Calculated properties

formula	system	theory	remark	result
WNi4/CdS(000-1)	-	r2SCAN with HSE06 band edges	this method failed its lab check	n-SBH 1.53 eV; p-SBH 0.64 eV
junction between In0.375Al0.625As0.25Sb0.75 and AlAs0.25Sb0.75 on Al0.0625Ga0.9375Sb(001)	-	HSE06+SOC	-	conduction band discontinuity ΔEc (positive if higher in AlAs0.25Sb0.75) -0.004 eV; valence band discontinuity ΔEv (positive if higher in In0.375Al0.625As0.25Sb0.75) 0.199 eV; calculated energy gap of In0.375Al0.625As0.25Sb0.75 1.180 eV; calculated energy gap of AlAs0.25Sb0.75 1.375 eV
La0.5Bi0.5ScO3/LaScO3 on LaScO3(001)	-	a dielectric-dependent hybrid+SOC	this method failed a lab check: barrier for electrons	conduction band discontinuity ΔEc (positive if higher in LaScO3) 1.572 eV
ErGa3 on AlN(000-1)	-	r²SCAN	-	specific interfacial energy 1.43 J/m²
Sn3Pt on amorphous HfSiO4	-	r2SCAN with HSE06 band edges	a learned potential made the glass; doubtful	p-SBH 4.184 eV
interface between In(101) and zircon-type ZrSiO4(100)	-	r2SCAN+rVV10 with HSE06 band edges	-	n-SBH 1.67 eV
Pt2Te3/AlGaN2(0001)	-	r²SCAN	-	specific interfacial energy 1.99 J/m²
Al_Si substitutional impurity at the ScSi(010)∥Si(001) interface	1.69·10¹⁴ at./cm²	r²SCAN	a nearly equal site gives another shift; a lone dopant may differ; an idealized interface; this method failed its lab check	energy at the Si site in bulk ScSi relative to the main interface site 0.95 eV
trigonal Ca(OH)2(0001) on a bcc W(110) substrate	-	r2SCAN+rVV10	this method missed its lab check	out-of-plane static dielectric constant of the film 4.32
ZrSi electrode on a-HfO2	-	r²SCAN	a learned potential made the glass	Φm of the separated electrode 3.417 eV; ideal work of separation with unrelaxed surfaces 2.129 J/m²
MoNi3/Si(001)	-	r2SCAN with HSE06 band edges	this method failed its lab check	n-SBH 0.47 eV; p-SBH 0.65 eV
tetragonal Ni3P(110) on a tetragonal ThOS(001) substrate	-	r2SCAN+rVV10	this method failed a lab check: work of separation	interfacial work of separation 1.32 J/m²
interface between RuAl(110) and rock salt-type NaCl(110)	-	r2SCAN+rVV10	-	equilibrium interfacial distance d0 2.69 angstrom
orthorhombic YF3(111) on a bcc Nb(110) substrate	-	r2SCAN+rVV10	this method missed its lab check	out-of-plane static dielectric constant of the film 11.4
hexagonal LaZn5(0001) on a rhombohedral FeBO3(0001) substrate	-	r2SCAN+rVV10	-	shortest nearest-neighbor distance across the interface 1.99 angstrom; dipole potential step across the interface -1.50 eV
crystalline PtW electrode on a-Al2O3, interfacial oxygen 4.5 nm⁻²	-	r²SCAN	a learned potential made the glass	Φm of the separated electrode 5.760 eV; ideal work of separation with unrelaxed surfaces 1.982 J/m²
Ti3Rh5/ZnO(000-1)	-	r²SCAN	-	specific interfacial energy 0.72 J/m²
Hf5Ga3 on 6H-SiC(000-1)	-	r2SCAN with HSE06 band edges	this method failed its lab check	n-SBH 1.02 eV; p-SBH 1.89 eV
R-3m RbYS2(10-14) on Pn-3m Cu2O(110)	-	r2SCAN+rVV10 with HSE06 band edges	-	valence band discontinuity ΔEv (positive if higher in RbYS2) -1.10 eV; conduction band discontinuity ΔEc (positive if higher in RbYS2) 0.16 eV
monolayer α-In2Se3 (tetrahedral In down) on VS2	-	r2SCAN+rVV10	-	work of separation without relaxation 0.260 J/m²; monolayer–substrate separation 3.325 angstrom; work function Φ of the contact 5.681 eV; vacuum level (VL) shift due to the added sheet 0.941 eV
In0.6875Ga0.3125As0.5625P0.4375/InAs0.4375P0.5625 on InP(001)	-	HSE06+SOC	-	conduction band discontinuity ΔEc (positive if higher in InAs0.4375P0.5625) -0.003 eV; valence band discontinuity ΔEv (positive if higher in In0.6875Ga0.3125As0.5625P0.4375) 0.015 eV; calculated energy gap of In0.6875Ga0.3125As0.5625P0.4375 0.884 eV; calculated energy gap of InAs0.4375P0.5625 0.896 eV
interface between Mg(0001) and Co2Si-type Ni2Si(101)	-	r2SCAN+rVV10	-	equilibrium interfacial distance d0 1.87 angstrom
junction between YAlO3 and LaAlO3 on LaAlO3(001)	-	a dielectric-dependent hybrid+SOC	-	valence band discontinuity ΔEv (positive if higher in YAlO3) -0.252 eV; calculated energy gap of YAlO3 7.878 eV; calculated energy gap of LaAlO3 5.680 eV
Pnma Co2Si(001) on P4/nmm PbBrF(001)	-	r2SCAN+rVV10	this method failed a lab check: work of separation	interfacial work of separation 0.65 J/m²
α-V3S(101)/wolframite InNbO4(010)	-	r2SCAN+rVV10 with HSE06 band edges	this method failed a lab check: a barrier's change between two metals on one substrate	n-SBH 0.62 eV; p-SBH 4.25 eV
monolayer arsenene on Ta2Se	-	r2SCAN+rVV10	-	work of separation without relaxation 0.311 J/m²; monolayer–substrate separation 3.328 angstrom; work function Φ of the contact 3.779 eV; vacuum level (VL) shift due to the added sheet 0.269 eV
HfGe2/β-Ga2O3(001)	-	r²SCAN	-	specific interfacial energy 0.43 J/m²
interface between NiAl(110) and rutile-type MgF2(101)	-	r2SCAN+rVV10 with HSE06 band edges	-	n-SBH 3.02 eV
orthorhombic YGe(001) on a cubic KCl(100) substrate	-	r2SCAN+rVV10	this method failed a lab check: work of separation	interfacial work of separation 0.43 J/m²
amorphous-SiO2/mostly crystalline HfO2 interface with an oxide layer of Nb and Sn in a 75:25 ratio	-	r²SCAN	a learned potential made the glass	threshold voltage shift ΔVth -0.261 V; added stack thickness Δt 3.213 angstrom; ΔE per cation vs. crystalline oxide 0.179 eV
a-Zr0.9Mg0.1O1.9–GaN interface	-	dielectric-dependent PBE0	a learned potential made the glass	calculated dielectric film band gap (Eg) 5.521 eV
orthorhombic CoGe2(110) on an orthorhombic Mg2SiO4(101) substrate	-	r2SCAN+rVV10	-	shortest nearest-neighbor distance across the interface 1.90 angstrom; dipole potential step across the interface 1.44 eV